Computed values

| crystal | space group | system | theory | remark | result |
|---|---|---|---|---|---|
| Zn3STe2 | Imm2 | - | PBEsol | - | calculated lowest direct bandgap 1.030 eV |
| PbSnSTe (010) surface | Cm | 4.3 Å slab | r2SCAN | - | surface formation energy 0.17 J m⁻² |
| Cu2AsO4 | I41/amd | O_i× center, simulation box of 28 atoms | HSE06 | - | electronic DOS in a window of about ±0.4 eV centered on the Fermi energy 0.144 states/eV per atom; spin polarization near the Fermi level -98.79 %; total magnetic moment per cell 6 μB; maximum spin magnetic moment on a single atom 0.695 μB |
| BaPt2In (10-10) surface | P63/mmc | 12.0 Å slab | HSE06 | doubtful: it includes the strain energy of another functional's geometry | surface formation energy 1.16 J m⁻² |